Calculated properties

According to r2SCAN+rVV10, H2 adsorbed on silicon (100)-(2×1) terminated with one H per dimer atom (adsorbed without dissociation, 0.85/nm²) has a net Bader charge on the adsorbate of -0.01 e and a vacuum level shift on adsorption of 0.00 eV. At the RPBE//rev-vdW-DF2 level, CHCO adsorbed on the Ir(211) surface (remark: the same calculation in rev-vdW-DF2 missed its lab check) shows a formation energy (against CH4(g), H2O(g) and H2(g)) of 2.96 eV. At the r2SCAN level, interstitial H in a-InGaZnO4 at a reduced density of 4.75 g/cm³ (remark: a learned potential made the glass; not checked against measurements) shows a standard deviation over sites of the lowest single-hop barrier (charge +1, the proton moves to another O) of 0.27 eV. At the r2SCAN+rVV10 level, monoclinic (P21/c) HfO2 (clamped to the polar phase's (111) plane at -1% biaxial strain, in its own lowest orientation) (remark: not checked against measurements; the monoclinic phase is strongly distorted) shows a shortest edge of the pseudocubic cell of 5.033 Å, a middle edge of the pseudocubic cell of 5.151 Å and a longest edge of the pseudocubic cell of 5.363 Å. At the rev-vdW-DF2//r2SCAN+rVV10 level, the reaction OH(surface) + HF(g) → F(surface) + H2O(g) on AlN(10-10), with one OH on each top Al and one H on each top N, after replacing 4.3 OH per nm² by F (A = 0.93 nm² per surface cell) (remark: not checked against measurements; the starting surface has a lower form) shows a mean reaction energy (from zero up to this coverage) of -0.43 eV and a mean reaction energy (from 2.2 per nm² up to this coverage) of -0.43 eV. At the r2SCAN ΔSCF on r2SCAN+rVV10 geometries level, a P atom (bonded to 5 F, and to O of the surface) of intact adsorbed PF5 on silanol-terminated SiO2 (α-cristobalite, (101) face) with 4.9 single ≡Si–OH sites per nm² (coverage = 0.61/nm2) (remark: its lab check passed, but had no case like this; at best metastable, as a reacted form is lower) shows a core-level P 2p3/2 binding energy (from the vacuum level of the adsorbate-free surface, calibrated to one measured line) of 142.61 eV. At the RPBE ΔSCF on r2SCAN+rVV10 geometries level, a C atom (bonded to O and Cr, and to 2 Ru and Al of the surface; one of 4 alike) of intact adsorbed Cr(CO)6 on bare RuAl (110) substrate (coverage = 1.00/nm2) (remark: its lab check passed, but had no case like this; at best metastable, as a reacted form is lower) shows a core-level C 1s binding energy (from the Fermi level, calibrated to one measured line) of 285.26 eV. According to rev-vdW-DF2, the reaction of adsorbed Al(N(CH3)2)3 with adsorbed Ti(CH3)Cl3 to form adsorbed Al(N(CH3)2)3Cl and Ti(CH3)Cl2 on the Al-terminated (110) surface of γ-TiAl has a Ti-Cl distance in the transition state (breaking bond) of 2.93 Å, a Al-Cl distance in the transition state (forming bond) of 2.76 Å, a magnitude of the transition state's imaginary frequency (rigid slab) of 127 cm-1, a net Bader charge on the adsorbate in the transition state of -2.23 e and a zero-point correction to the forward barrier of 0.00 eV. At the HSE06-D3(BJ)//r2SCAN+rVV10 level, dicarbonyl(methylcyclopentadienyl)(nitrosyl)molybdenum adsorbed on a full inhibitor layer of aniline (bound by aniline + OH* → C6H6N* + H2O; 4.5 per nm²), less one molecule per cell, on a-Al2O3 with an OH site density of 7.2 sites/nm² (slab cell with a surface area of 1.11 nm²) (remark: not checked against measurements; one patch of a glass that a learned potential made; the slab has a lower form) shows a molecular adsorption energy (negative if bound) of -0.68 eV. According to vdW-DF2, SiH2(NMe2)2 adsorbed on bare Rh(111) (coverage 1.01 per nm², reacted: split into SiC4H12N2 (on Rh) and 2 × H (on Rh), 2 Si-H bonds opened) (remark: the same calculation in r2SCAN+rVV10 missed its lab check; other products may be lower) has a reactive adsorption energy from the gas (negative if exothermic) of -2.27 eV. According to r2SCAN+rVV10, Si on Se's site in free-standing monolayer InSe (remark: such values missed their lab check) has a transition level above valence band (0/-1) of 1.55 eV, a transition level below conduction band (0/-1) of 0.52 eV, a transition level relative to the vacuum level (0/-1) of -4.72 eV, a transition level above valence band (-1/-2) of 2.48 eV, a transition level below conduction band (-1/-2) of -0.41 eV and a transition level relative to the vacuum level (-1/-2) of -3.79 eV. At the r2SCAN+rVV10 level, the etch step *OH + *OH → *O + H2O(g) (H2O forming from OH and a neighbouring OH; once the site has reacted with 2 HBr) on (001)-oriented tetragonal SrTiO3 with a clean SrO-terminated surface (A = 1.21 nm² per surface cell) (remark: not checked against measurements; a higher saddle may lie on the way; the initial surface may have a lower form; the saddle covers only a later part of the step) shows an activation barrier of 0.40 eV and an overall barrier (largest rise from any state to a later one, desorption included) of 1.52 eV. According to r2SCAN with half a core hole, an O atom (neighbours Ga at 1.91 Å (which has 4 O), Zn at 2.01 Å (4 O), In at 2.26 Å (5 O), In at 2.28 Å (5 O); 2.14 Å from the defect) at an O vacancy (charge +2; the missing O was bonded to 1 In, 1 Ga and 2 Zn; nearest metals Zn at 2.0 Å, Ga at 2.1 Å, In at 2.3 Å, Zn at 2.8 Å and Zn at 3.0 Å) in a-InGaZnO (In:Ga:Zn = 5:1:6) (remark: such values missed their lab check; a learned potential made the glass) has a shift of the onset of the O K-edge absorption (relative to the same atom without the defect) of -0.33 eV and a shift of the centroid of the O K-edge absorption (relative to the same atom without the defect) of -0.12 eV. At the r2SCAN+rVV10 level, anatase-phase TiO2 (epitaxial (101) film, 0% in-plane biaxial strain, I41/amd symmetry) (remark: not checked against measurements) shows a mean bond length of Ti of 1.945 Å, a shortest bond of Ti of 1.929 Å, an effective coordination number of Ti of 6, a largest displacement of Ti from its ideal site of 0.00 Å and a largest displacement of O from its ideal site of 0.00 Å. According to CCSD(T)//ωB97X-D3(BJ), the gas-phase ion-pair formation e⁻ + BMe3(AsH3) → BMe2(AsH3)⁺ + CH3⁻ + e⁻ (remark: not checked against measurements) has a thermochemical threshold energy at 0 K of 9.30 eV. At the ωB97M-V//ωB97X-D3(BJ) level, dissociative electron capture by gaseous CHF2I to give CHFI + F⁻ (remark: not checked against measurements) shows a thermochemical threshold energy at 0 K of 1.66 eV.